## InGaZnO$_{4}$ (amorphous), Ga atom (bonded to 4 O; 2.33 Å from the defect) at interstitial H (charge +1; as a hydroxyl; nearest metals Ga at 2.3 Å, Zn at 2.5 Å, Zn at 2.5 Å, In at 2.6 Å and Zn at 2.7 Å)
HSE06 on r²SCAN geometries results
remark: such values missed their lab check; a learned potential made the glass
quadrupole coupling C_Q of ⁷¹Ga: 13.8 MHz